Simulation summary

Gd2YTaO7 (gadolinium yttrium tantalum oxide) in No. 63 | r²SCAN | atomic volume: 13.5 A^3/atom
Th(SeO3)2 in No. 33 | r²SCAN | atomic volume: 15.1 A^3/atom
La6Ni3Zn in P21/m | r²SCAN | atomic volume: 28.2 A^3/atom
ZnIn2Ga3 in Cm | r²SCAN | atomic volume: 20.4 A^3/atom